Calculated properties

half-Heusler CoSbTa, neutral Co antisite on the Ta site, 24 atoms per supercell / PBEsol / density of states within about 0.4 eV of the Fermi level: 0.792 states/eV per atom / spin polarisation near the Fermi level: -22.27 % / net spin moment of the cell: 0.955 μB / largest spin moment on one atom: 1.148 μB
ordered LaPd2As1.5P0.5 in Amm2 / LAK / density of states within about 0.4 eV of the Fermi level: 0.298 states/eV per atom
CuTi2S4 (copper titanium sulfide) in I41/amd, Ga dopant on a Cu site, 1/4 substitution / PBEsol / density of states within about 0.4 eV of the Fermi level: 0.541 states/eV per atom
intermetallic Zn2La in Fd-3m, neutral interstitial C atom, 24 atoms per supercell / PBE / density of states within about 0.4 eV of the Fermi level: 0.630 states/eV per atom
Nb2VSi6 (niobium vanadium silicide) in C222, neutral vanadium antisite on the Si site (next to 2 Nb, 5 Si and 3 V), 36 atoms per supercell / PBEsol / density of states within about 0.4 eV of the Fermi level: 0.405 states/eV per atom
ordered Li4In2Al0.5Ga0.5As in C2/m / PBE+D3(BJ) / density of states within about 0.4 eV of the Fermi level: 0.291 states/eV per atom
ordered Ta0.5Nb0.5MoP2 in Amm2, Hf dopant on a Mo site (site 1 of 2), 1/6 substitution / PBE (remark: doubtful: it relaxed to a cell whose proportions differ from the given one's by over 8%) / density of states within about 0.4 eV of the Fermi level: 0.362 states/eV per atom
intermetallic LuZrPt3Au in Cm / PBE / density of states within about 0.4 eV of the Fermi level: 0.470 states/eV per atom